* rhombohedral Mn2PF [R-3m, rhombohedral]: DFT (PBEsol) maximum site-projected spin moment 3.683 μB
* cubic LaAlO3 [Pm-3m, cubic], +3% uniaxial strain parallel to [110]: MACE-MPA-0 (machine-learned potential) energy difference ΔE with respect to the unstrained lattice 9.437 meV atom⁻¹, uniaxial stress σ (positive in tension) 8.948 GPa
* tetragonal Nd2VCrO6 [P4/mmm, tetragonal], 4 GPa: DFT (PBE) cell volume per atom 11.3 Å^3/atom
* MnFeCoNi5 [Pmm2], +2.4% biaxial strain in the (001) plane: DFT (PBEsol) magnetic moment 1.30 μB per atom
* w-AlN: HSE06 hybrid DFT calculated band gap E_g 5.56 eV [lab value: band gap 6.23 eV (300 K)]
* tetragonal NiPd [P4/mmm, tetragonal], P4/mmm configuration, 22% heteroatomic pairs: DFT (PBEsol) electronic DOS in a window of about ±0.4 eV centered on the Fermi energy 1.497 states/eV per atom, spin polarization around the Fermi energy -46.77 %, maximum site-projected spin moment 0.713 μB
* rhombohedral Al2PAs [R3m, rhombohedral], uniaxially strained by -1.5% along [1-100], zero transverse strain: r²SCAN+D3(BJ) energy difference ΔE with respect to the unstrained lattice 2.486 meV atom⁻¹, uniaxial stress σ (positive in tension) -2.464 GPa
* SnSe, 2D form, +4.5% in-plane biaxial strain: r2SCAN meta-GGA (remark: doubtful: it relaxed to a cell whose proportions differ from the given one's by over 8%) valence band maximum below the vacuum level 5.15 eV
* orthorhombic Nb3W2Mo2 [Fmm2, orthorhombic], +2.25% equibiaxial strain in (001): optB88-vdW electronic DOS in a window of about ±0.2 eV centered on the Fermi energy 0.669 states/eV per atom
* hexagonal SiO2 [P6_222, hexagonal]: DFT (PBEsol) (remark: doubtful) m_h* (harmonic average over directions) 2.766 m₀
* orthorhombic WP, 3 GPa: DFT (PBE) maximum first-shell bond length around tungsten 2.545 Å, (V − V_0)/V_0 -1.349 %
* monoclinic Cu2InAlO4 [C2/m, monoclinic]: DFT (PBEsol) lattice constant a 11.52 Å, unit-cell parameter b 3.053 Å, lattice parameter c 5.425 Å, theoretical density 5.855 g/cm^3, avg. NN distance r_NN 1.887 Å, β (conventional cell) 98.25 degrees
* trigonal NbSeTe [P-3m1, trigonal]: DFT-LDA (remark: doubtful: it includes the strain energy of another functional's geometry) energy per atom referenced to the P-6m2-ordered phase with 30% unlike pairs -9.020 meV atom⁻¹
* cubic Ba3SrTe4 [Pm-3m, cubic], +1% uniaxial strain parallel to [110]: MACE-MPA-0 (machine-learned potential) cell volume per atom 43.1 Å^3/atom
* orthorhombic Cu5AuSn2 [Amm2, orthorhombic]: DFT (PBE) cell volume per atom 15.5 Å^3/atom
* tetragonal Gd2YO2 [I4/mmm, tetragonal]: DFT (PBEsol) electronic DOS in a window of about ±0.2 eV centered on the Fermi energy 1.050 states/eV per atom, spin polarization around the Fermi energy -22.61 %, maximum site-projected spin moment 6.785 μB